{"compound": "MoNiPt₆", "space_group": "No. 12", "method": "DFT (r2SCAN)", "average partial charge on molybdenum by Bader partitioning [e]": 1.32, "average partial charge on nickel by Bader partitioning [e]": 0.51, "average partial charge on platinum by Bader partitioning [e]": -0.31}
{"compound": "Tl₂CrO₄", "space_group": "No. 62", "method": "DFT (r2SCAN)", "average partial charge on thallium by Bader partitioning [e]": 0.85, "average partial charge on chromium by Bader partitioning [e]": 2.15, "average partial charge on oxygen by Bader partitioning [e]": -0.96}
{"compound": "W₂Ir₅Pt", "space_group": "No. 38", "method": "DFT (r2SCAN)", "average partial charge on tungsten by Bader partitioning [e]": 1.35, "average partial charge on iridium by Bader partitioning [e]": -0.43, "average partial charge on platinum by Bader partitioning [e]": -0.54}
{"compound": "Cs8O3Cl2", "space_group": "C2/m", "method": "r2SCAN+rVV10", "average partial charge on cesium by Bader partitioning [e]": 0.76, "average partial charge on oxygen by Bader partitioning [e]": -1.45, "average partial charge on chlorine by Bader partitioning [e]": -0.87}